Computed values

Compound, System, Theory, Remark, Result
zero-bias junction of w-Al0.75Y0.25N(0001) with N-terminated NbN(111) on both sides, "8-cation-layer film, minority cations ordered in zigzag chains, NaCl-type NbN electrodes strained to the film's lattice, monodomain, sharp interfaces", PBEsol with a finer k-mesh on r2SCAN+rVV10 geometries, the same calculation in r2SCAN+rVV10 missed its lab check; the electrode is strained by up to 7.4%; an electrode reconstructed; includes any change in the interface's bonding, change in electron Schottky barrier height on polarization reversal (P away from minus toward the electrode) 0.29 eV
oxidation of the Si-Si bond in the SiGeSn cluster model Si(SiH3)(SnH3)(OH)-SiH3 by aqueous H2O2, "3 additional explicit water molecules, 1 M etchant, single-step oxidation", ωB97M-V/C-PCM//B3LYP-D4, "this method missed its lab check; the change with temperature is unreliable; a lower path may exist; probably too high, as this functional overestimates saddles with a long O-O bond", log10 of the Eyring rate constant per bond (s⁻¹) at 80 °C and 1 M etchant -10.0
"silanol-terminated SiO2 (α-cristobalite, (101) face) with 4.9 single ≡Si–OH sites per nm²", "surface O atom (bonded to H and Si, and to Hf of the adsorbate; donating an H bond to O; level with the adsorbate-free surface's top heavy atom) beside the adsorbed product of the step O-HfBr3* + H2S → O-HfBr2(SH)* + HBr (earlier: HfBr4 binds at O-H and loses Br as HBr), 0.61 nm⁻² coverage", HSE06 ΔSCF on r2SCAN+rVV10 geometries, "its lab check passed, but had no case like this; the product may have lower forms", O 1s XPS binding energy referred to the vacuum level of the surface before adsorption and calibrated to a single measured peak 539.44 eV; ΔE_B(O 1s) relative to the substrate line 1.49 eV
isolated neutral Ba–Hf atom pair, "lowest state found, impact parameter b = 0, vs. E_cm", scalar-relativistic LDA, not checked against measurements, distance of closest approach at 1000 eV 0.748 Å; distance of closest approach at 3000 eV 0.553 Å
SiH2I2 + HCOOH → SiH2IOCHO + HI (gas-phase protonolysis), -, PW6B95-D3(BJ)//ωB97X-D3(BJ), the same calculation in ωB97M-V missed its lab check on activation energies, enthalpy of the singlet transition state relative to the separated reactants at 298 K 61.6 kJ mol⁻¹
W(110) with 0.9 F per nm² on its terrace, "etch step *WO2 + *F → WO2F(g) (the W is an adatom, and takes F from the terrace), 1.13 nm² cell", r2SCAN+rVV10, not checked against measurements; a higher saddle may lie on the way, "activation energy barrier 0.91 eV; barrier for the reverse step, starting from the adsorbed products 1.06 eV"
pristine TiN(100), "reaction Ru(EtCp)(dmpd) → Ru(EtCp)* + dmpd* (Ru(EtCp)(dmpd) = (2,4-dimethylpentadienyl)(ethylcyclopentadienyl)ruthenium) at a full inhibitor layer of butanal (bound by butanal → C4H7O* + ½ H2; 5.6 per nm²), lateral cell area: 1.78 nm²", rev-vdW-DF2//r2SCAN+rVV10, "not checked against measurements; a surface atom is drawn up, over an unknown barrier; from a constrained structure, not a true saddle; the inhibitors move aside, over an unknown barrier", "apparent activation energy relative to the separated reactants 7.45 eV; energy barrier with respect to the adsorbed state 7.97 eV; E_TS(inhibited) − E_TS(uninhibited), each at its best site 7.08 eV"
anatase TiO2 with 1 Dy for Ti and 1 F for O in 8 formula units, "lowest arrangement found, stress-free, space group Cm", r2SCAN+rVV10, not checked against measurements; the anatase cell is probably only metastable, average bond length at the Ti sites 1.937 Å; effective coordination number (ECN) of titanium 5.8; average bond length at the Dy sites 2.219 Å; effective coordination number (ECN) of dysprosium 5.7
CH3CHCHC(CH3)O on Al-terminated RuAl(100), -, rev-vdW-DF2, this method missed its lab check, "adsorption energy, with more negative values meaning stronger binding -2.71 eV; E_form (ref. CH4(g), H2O(g), H2(g)) 2.69 eV"
isolated neutral Be–Ba atom pair, "lowest potential curve found, separated-atom asymptote set to zero", scalar-relativistic Hartree-Fock, not checked against measurements, energy relative to the separated atoms at R = 0.4 Å 916.8 eV; energy relative to the separated atoms at R = 0.45 Å 687.6 eV; energy relative to the separated atoms at R = 0.5 Å 524.1 eV; energy relative to the separated atoms at R = 0.6 Å 313.6 eV; energy relative to the separated atoms at R = 0.7 Å 196.9 eV; energy relative to the separated atoms at R = 0.8 Å 129.8 eV
"free-standing ZrO2 slab (parent phase: monoclinic P21/c, orientation: (-101), cation layers: 8)", "1 × (O → 2 Cl) per face per cell, cell area 35 Å²", r2SCAN+rVV10, not checked against measurements, diagonal component of the surface stress tensor along the 5.23 Å cell edge (tension positive) 1.34 N/m; diagonal component of the surface stress tensor perpendicular to the 5.23 Å lattice vector (tension taken as positive) 0.76 N/m; absolute in-plane shear surface stress parallel to the 5.23 Å cell edge 0.01 N/m
initially clean InP(110) with 4.1 adsorbed HCl molecules per nm², "removal of one surface atom as InCl(g), lateral cell area of 1.47 nm²", r2SCAN+rVV10, not checked against measurements; an upper bound, "removal energy at the easiest site found, with any ligands taken from the surface 3.54 eV"